Computed values

| Crystal | Symmetry | Case | Method | Remark | ΔH<sub>f</sub> [eV per atom] | expt. |
|---|---|---|---|---|---|---|
| NaBaIn<sub>3</sub>P<sub>4</sub> | #215 | - | PET-MAD-S 1.6 (machine-learned potential) | - | -0.4 | - |
| Sc<sub>2</sub>GaN<sub>3</sub> | #164 | - | RPBE | doubtful: it includes the strain energy of another functional's geometry | -1.1 | - |
| Ga2PN | C2/m | - | DFT-LDA | doubtful: it includes the strain energy of another functional's geometry | -0.3 | - |
| Cd<sub>3</sub>SSe<sub>2</sub> | #164 | - | RPBE | doubtful: it includes the strain energy of another functional's geometry | -0.5 | - |
| Cu<sub>3</sub>Ir | #221 | - | PET-OMat-S (machine-learned potential) | - | 0.1 | - |
| HfZrVRe<sub>3</sub> | #186 | - | SevenNet-l3i5 (machine-learned potential) | - | -0.4 | - |
| Tl2ZnI4 | P21 | - | DFT (PBE) | - | -0.8 | - |
| Fe2P-type Pd<sub>2</sub>Ge | - | - | AM05 | - | -0.6 | - |
| Cd<sub>4</sub>S<sub>3</sub>O | #221 | - | DFT (PBEsol) | - | -0.6 | - |
| TaSiC<sub>2</sub> | #156 | - | DFT (PBEsol) | - | 0.1 | - |
| Sn<sub>3</sub>Si<sub>5</sub>Ge<sub>4</sub> | #157 | - | MS2 | doubtful: it includes the strain energy of another functional's geometry | 0.2 | - |
| Ga<sub>6</sub>AlP<sub>2</sub>As<sub>5</sub> | #160 | - | r2SCAN meta-GGA | - | -0.5 | - |
| FeB-type hafnium monosilicide | - | - | MS2 | doubtful: it includes the strain energy of another functional's geometry | -0.7 | formation enthalpy -142 kJ/mol, or -0.737 eV/atom (298 K) |
| Ta<sub>3</sub>CrTe<sub>8</sub> | - | freestanding sheet | MACE-MPA-0 (machine-learned potential) | not the ground state | -0.3 | - |
| MnBi<sub>2</sub>Te<sub>4</sub> | #166 | freestanding sheet, 1L | optB88-vdW | doubtful: it includes the strain energy of another functional's geometry | -0.1 | - |
| Ge<sub>2</sub>SeTe | #11 | freestanding sheet, 1L | rev-vdW-DF2 | - | 0.0 | - |
| Pt<sub>2</sub>PdNiSi<sub>4</sub> | #6 | - | DFT (PBEsol) | - | -0.7 | - |
| HfZrTi<sub>2</sub>O<sub>8</sub> | #8 | - | MACE-MPA-0+D3(BJ) (machine-learned potential) | - | -3.4 | - |
| TaWS4 | Pmma | sheet, 1 layer | optB88-vdW | doubtful: it includes the strain energy of another functional's geometry | -1.1 | - |
| Sb<sub>4</sub>S<sub>3</sub>Se<sub>3</sub> | #6 | - | DFT-LDA | doubtful: it includes the strain energy of another functional's geometry | -0.3 | - |
| Nb<sub>5</sub>CrGa<sub>2</sub> | #115 | - | DFT (PBEsol) | - | -0.1 | - |
| ZnMn<sub>2</sub>Se<sub>4</sub> | #227 | - | MACE-MPA-0 (machine-learned potential) | - | -0.5 | - |
| Pb<sub>2</sub>SeTe | #166 | - | DFT (PBE) | doubtful: it includes the strain energy of another functional's geometry | -0.5 | - |
| BiSb<sub>3</sub>S<sub>4</sub>Br<sub>4</sub> | #6 | - | r2SCAN+D3(BJ) | doubtful: it includes the strain energy of another functional's geometry | -0.7 | - |